First-principles data

mBEEF gives Ba2MgIn3 in Cm, monoclinic (biaxial ε_∥ = +1.5%, (001) plane) a mean density of states in a window of roughly ±0.2 eV centred on E_F of 0.500 states/eV per atom.
HISS predicts that ZrTa3Nb4 in P4/mmm, tetragonal has a mean density of states in a window of roughly ±0.2 eV centred on E_F of 1.200 states/eV per atom.
optB88-vdW predicts that CaNi3ZnAl in P2/m has a mean density of states in a window of roughly ±0.2 eV centred on E_F of 0.547 states/eV per atom.
LDA predicts that PbSiCSn in R3m, rhombohedral has a mean density of states in a window of roughly ±0.2 eV centred on E_F of 0.288 states/eV per atom, a Fermi-surface average of v_F of 9.058 10⁵ m/s, a shear modulus (VRH average) of 14.66 GPa, a Young's modulus E in the Hill approximation of 40.69 GPa, a stiffness matrix element C11 of 124.2 GPa and a stiffness matrix element C12 of 52.36 GPa.
r²SCAN gives WPd3 in P6_3/mmc, hexagonal a mean density of states in a window of roughly ±0.2 eV centred on E_F of 0.724 states/eV per atom.
WC gives nickel monosilicide in P6_3/mmc, hexagonal a mean density of states in a window of roughly ±0.2 eV centred on E_F of 0.478 states/eV per atom and a Fermi-surface average of v_F of 7.078 10⁵ m/s.
GGA-PBEsol predicts that Cu2Zn3 in P-3m1 has a mean density of states in a window of roughly ±0.2 eV centred on E_F of 0.348 states/eV per atom, a direction-averaged ω_p of 8.446 eV, an intraband plasma energy for polarisation parallel to the basal plane of 8.550 eV, an ω_p ∥ c of 8.235 eV, a ⟨ρλ⟩ (orientational average) of 7.468 10⁻¹⁶ Ω m² and a product of resistivity and electron mean free path in the ab plane of 7.496 10⁻¹⁶ Ω m².
WC predicts that rock-salt zirconium monocarbide has a mean density of states in a window of roughly ±0.2 eV centred on E_F of 0.155 states/eV per atom and a Fermi-surface average of v_F of 5.587 10⁵ m/s.
HSE06 predicts that CaIr2B2 in Fddd (on the lattice of SrIr2B2) has a mean density of states in a window of roughly ±0.2 eV centred on E_F of 0.106 states/eV per atom.
HSEsol predicts that vanadium in P6/mmm, hexagonal has a mean density of states in a window of roughly ±0.2 eV centred on E_F of 0.825 states/eV per atom and a Fermi-surface average of v_F of 4.435 10⁵ m/s.
TASK gives LiSnAs in P6_3mc, hexagonal a mean density of states in a window of roughly ±0.2 eV centred on E_F of 0.194 states/eV per atom.
r²SCAN predicts that TiVNi in I4mm, tetragonal (constrained to the TiNbNi lattice) has a mean density of states in a window of roughly ±0.2 eV centred on E_F of 0.867 states/eV per atom, a Fermi-surface average of v_F of 2.380 10⁵ m/s, a direction-averaged ω_p of 3.066 eV, an intraband plasma energy for polarisation parallel to the basal plane of 3.184 eV, an ω_p ∥ c of 2.815 eV and a ⟨ρλ⟩ (orientational average) of 14.88 10⁻¹⁶ Ω m².
HSE06 predicts that TiTaW2Mo4 in P4/mmm, tetragonal has a mean density of states in a window of roughly ±0.2 eV centred on E_F of 0.483 states/eV per atom.
r²SCAN gives RuPdInGa in Pmmm, orthorhombic a mean density of states in a window of roughly ±0.2 eV centred on E_F of 0.364 states/eV per atom, a Fermi-surface average of v_F of 5.589 10⁵ m/s, a direction-averaged ω_p of 4.910 eV and a ⟨ρλ⟩ (orientational average) of 14.42 10⁻¹⁶ Ω m².
r²SCAN+D3(BJ)-ATM gives Ti2BN in Cmcm, orthorhombic (+2.25% shear, axes [100] and [010]) a mean density of states in a window of roughly ±0.2 eV centred on E_F of 0.341 states/eV per atom, a strain energy of 2.278 meV per atom and a σ_shear of 3.349 GPa.
SCAN+rVV10 gives Sr2Zn2Al in Immm, orthorhombic a mean density of states in a window of roughly ±0.2 eV centred on E_F of 0.554 states/eV per atom.
r²SCAN predicts that MgAg3 in Pmmm, orthorhombic has a mean density of states in a window of roughly ±0.2 eV centred on E_F of 0.278 states/eV per atom, a Fermi-surface average of v_F of 11.48 10⁵ m/s, a direction-averaged ω_p of 8.205 eV and a ⟨ρλ⟩ (orientational average) of 9.716 10⁻¹⁶ Ω m².
HSEsol gives RuPt in Pmma, orthorhombic (constrained to the RuRh lattice) a mean density of states in a window of roughly ±0.2 eV centred on E_F of 0.955 states/eV per atom and a Fermi-surface average of v_F of 4.035 10⁵ m/s.
r²SCAN-L predicts that ordered ScTe0.5Se0.5 in P6_3/mmc, hexagonal has a mean density of states in a window of roughly ±0.2 eV centred on E_F of 0.448 states/eV per atom.
HISS predicts that YSi2 in P6/mmm (+3.6% uniaxial strain along [1-100], other dimensions held) has a mean density of states in a window of roughly ±0.2 eV centred on E_F of 0.562 states/eV per atom, a Fermi-surface average of v_F of 6.835 10⁵ m/s and a σ_uniaxial (tensile > 0) of 1.390 GPa.
GGA-PBEsol predicts that BaLa2Ga3 in P4/mmm has a mean density of states in a window of roughly ±0.2 eV centred on E_F of 0.781 states/eV per atom, a shear modulus (VRH average) of 24.45 GPa, a Young's modulus E in the Hill approximation of 62.12 GPa, a stiffness matrix element C11 of 63.74 GPa, a stiffness matrix element C12 of 33.25 GPa and a stiffness matrix element C13 of 36.43 GPa.
LAK predicts that B3N2As in P3m1 (at 2 GPa) has a mean density of states in a window of roughly ±0.2 eV centred on E_F of 0.053 states/eV per atom.
r²SCAN+rVV10 gives VMoSi2 in Pmm2, orthorhombic a mean density of states in a window of roughly ±0.2 eV centred on E_F of 0.564 states/eV per atom, a Fermi-surface average of v_F of 4.001 10⁵ m/s, a direction-averaged ω_p of 4.561 eV and a ⟨ρλ⟩ (orientational average) of 11.16 10⁻¹⁶ Ω m².
LDA (VWN) predicts that C15 NbCo2 (biaxial ε_∥ = +3%, (001) plane) has a mean density of states in a window of roughly ±0.2 eV centred on E_F of 1.673 states/eV per atom.
r²SCAN gives Sn2Si3C4Ge in I-4m2, tetragonal a mean density of states in a window of roughly ±0.2 eV centred on E_F of 0.114 states/eV per atom.
HSE06 predicts that HfGaSe in P4/nmm, tetragonal has a mean density of states in a window of roughly ±0.2 eV centred on E_F of 0.301 states/eV per atom, a stiffness matrix element C11 of 143.5 GPa, a stiffness matrix element C12 of 155.1 GPa, a stiffness matrix element C13 of 57.16 GPa, a stiffness matrix element C33 of 223.0 GPa and a stiffness matrix element C44 of 77.77 GPa.
HSEsol+SOC predicts that Ag2Au in I4/mmm, tetragonal (biaxial ε_∥ = +2%, (001) plane) has a mean density of states in a window of roughly ±0.2 eV centred on E_F of 0.205 states/eV per atom, a Fermi-surface average of v_F of 13.56 10⁵ m/s, a strain energy of 4.584 meV per atom and a ⟨σ_∥⟩ (tension positive) of 2.137 GPa.
r²SCAN-L predicts that Ta2SiP in P4mm (on the lattice of W2SiP) has a mean density of states in a window of roughly ±0.2 eV centred on E_F of 0.447 states/eV per atom and a Fermi-surface average of v_F of 4.424 10⁵ m/s.
PBEsol+SOC gives MnFeNiGa in F-43m, cubic (P = 5 GPa) a mean density of states in a window of roughly ±0.2 eV centred on E_F of 0.623 states/eV per atom, a maximum site-projected spin moment of 2.737 μB and a max. abs. orbital moment on a single atom of 0.021 μB.
HSE06 gives La2Y2Ge2O in I4/mmm (remark: doubtful: the average over energy may be far from the value at the Fermi level itself, and can even change the other way) a mean density of states in a window of roughly ±0.2 eV centred on E_F of 0.762 states/eV per atom.
r²SCAN+D3(BJ)-ATM gives HfZrGe in P4/nmm, tetragonal a mean density of states in a window of roughly ±0.2 eV centred on E_F of 0.579 states/eV per atom.
HSE06 gives Si5C3Ge2 in I-4m2 a mean density of states in a window of roughly ±0.2 eV centred on E_F of 0.128 states/eV per atom.